compound, case, functional, remark, result
H + Br system (two neutral atoms in free space), "lowest-lying state found, central collision (b = 0), energy in the centre-of-mass frame", scalar-relativistic CCSD(T), not checked against measurements, apsis of the collision at 1 eV 0.997 Å; apsis of the collision at 3 eV 0.948 Å; apsis of the collision at 10 eV 0.836 Å; apsis of the collision at 30 eV 0.678 Å; apsis of the collision at 100 eV 0.4682 Å; apsis of the collision at 300 eV 0.2978 Å
Ne + Ga system (two neutral atoms in free space), "lowest-lying state found, central collision (b = 0), energy in the centre-of-mass frame", scalar-relativistic CCSD(T), "not checked against measurements; less sure, as one determinant describes the pair poorly", apsis of the collision at 300 eV 0.634 Å
He + Cu system (two neutral atoms in free space), "lowest-lying state found, central collision (b = 0), energy in the centre-of-mass frame", scalar-relativistic LDA, not checked against measurements, apsis of the collision at 1 eV 1.370 Å; apsis of the collision at 3 eV 1.169 Å; apsis of the collision at 10 eV 0.956 Å; apsis of the collision at 30 eV 0.756 Å; apsis of the collision at 100 eV 0.534 Å; apsis of the collision at 300 eV 0.3639 Å
Mg + Ta system (two neutral atoms in free space), "lowest-lying state found, central collision (b = 0), energy in the centre-of-mass frame", scalar-relativistic CCSD(T), not checked against measurements, apsis of the collision at 300 eV 0.758 Å; apsis of the collision at 1000 eV 0.538 Å; apsis of the collision at 3000 eV 0.3711 Å
Sr + La system (two neutral atoms in free space), "lowest-lying state found, central collision (b = 0), energy in the centre-of-mass frame", scalar-relativistic Hartree-Fock, not checked against measurements, apsis of the collision at 1000 eV 0.705 Å; apsis of the collision at 3000 eV 0.501 Å
H + Al system (two neutral atoms in free space), "lowest-lying state found, central collision (b = 0), energy in the centre-of-mass frame", scalar-relativistic PBE0, not checked against measurements, apsis of the collision at 1000 eV 0.1048 Å
Ni + Zn system (two neutral atoms in free space), "lowest-lying state found, central collision (b = 0), energy in the centre-of-mass frame", scalar-relativistic PBE0, not checked against measurements, apsis of the collision at 1 eV 1.840 Å; apsis of the collision at 3 eV 1.691 Å; apsis of the collision at 10 eV 1.461 Å; apsis of the collision at 30 eV 1.232 Å; apsis of the collision at 100 eV 0.981 Å; apsis of the collision at 300 eV 0.762 Å
He + Te system (two neutral atoms in free space), "lowest-lying state found, central collision (b = 0), energy in the centre-of-mass frame", scalar-relativistic ωB97M-V, not checked against measurements, apsis of the collision at 1000 eV 0.2873 Å; apsis of the collision at 3000 eV 0.1642 Å